DFT results

With revTPSS, we obtain for Sc₇Se₃S₅ (space group R3m, No. 160) an atomic volume of 19 Å³ per atom.
With r2SCANh, we obtain for Ba3CaMg5Bi6 (space group P31m) an atomic volume of 35 Å³ per atom.
Calculations on ZrTeSe (space group P3m1) with r2SCAN+D4 yield an atomic volume of 29 Å³ per atom.
Calculations on Li2MgTiO4 (space group C2/m) with r2SCAN+U yield an atomic volume of 9 Å³ per atom.
Calculations on Sc₇LuO₄ (space group R3m, No. 160) with r2SCAN yield an atomic volume of 16 Å³ per atom.
Calculations on LiTi4N4 (space group I4/m) with PBEsol yield an atomic volume of 10 Å³ per atom.
With r2SCAN+rVV10, we obtain for Pb₃CaTe₄ (space group Pm3̄m, No. 221) an atomic volume of 34 Å³ per atom.
With r2SCAN+rVV10, we obtain for Bi2HfO4S (space group P4/mmm) an atomic volume of 15 Å³ per atom.